According to PET-OMat-S (machine-learned potential), Ta2RuCo (No. 123) (remark: not the ground state; without LO-TO splitting) has a highest zone-center phonon of 162 cm⁻¹.
At the PBE+D3(BJ) level, Na2Au3(100) (No. 71) (film thickness 4.8 Å) shows a work function of 4.53 eV.
According to GGA-PBE, rutile VO2(001) (No. 136) (film thickness 4.3 Å) has a surface energy of 1.43 J/m².
According to MACE-MPA-0 (machine-learned potential), CaMgSnPBr3 (No. 47) (remark: doubtful: the cell and its end members may not have kept one structure) has an energy of mixing from Mg2SnPBr3 and Ca2SnPBr3 in the P4/mmm structure of 4.980 meV/atom.